DFT results

r²SCAN predicts that a vacancy of O next to a vacancy of O in monoclinic HfO2 [P21/c] (charge 0, on the O site with 4 Hf at 2.14 to 2.25 Å, atom: O with 4 Hf at 2.11 to 2.29 Å, 2.5 Å from the defect) (remark: the vacancy's electrons may be shared out unevenly) has a Bader charge of O (ground state) of -1.37 e and a change in the Bader charge of O (from the perfect crystal) of -0.02 e.
r²SCAN gives the lithium interstitial neighboring carbon substituting for silicon in alpha-quartz O2Si (charge -1, atom: O with 1 C at 1.36 Å and 1 Si at 1.64 Å, 1.4 Å from the defect) a Bader charge of O (ground state) of -1.40 e and a change in the Bader charge of O (from the perfect crystal) of 0.22 e.